{"compound": "α-ThSi2-type LaSi2", "expt.": "density 5.05 g/cm³ (α-ThSi2 type), a = 4.272, c = 13.72 Å (ThSi2 type)", "method": "GGA-PBE", "crystal density [g/cm³]": 4.967, "mean nearest-neighbor separation [Å]": 2.620, "cell parameter a [Å]": 4.343, "cell parameter along the c axis [Å]": 13.83, "average nearest-neighbor distance at the 12-coordinate La site [Å]": 3.242}
{"compound": "TiCuNi2", "space_group": "R3m", "method": "PET-OMat-S (machine-learned potential)", "elastic constant C44 [GPa]": 39.93, "polycrystalline Poisson's ratio ν (Hill average)": 0.377, "longitudinal acoustic velocity (polycrystalline average) [km/s]": 5.143, "isotropic aggregate V_S [km/s]": 2.285, "θ_D from elastic constants [K]": 332.1}